Computed values

Task: estimate the DFT-HSE06 result for BaZrAs2O8 (P-3m1).
Answer: D_calc 4.253 g/cm^3, mean nearest-neighbor separation 1.808 Å, unit-cell parameter a 5.500 Å, length of lattice vector c 7.547 Å and ⟨d⟩ from the As site to its 4 NNs 1.675 Å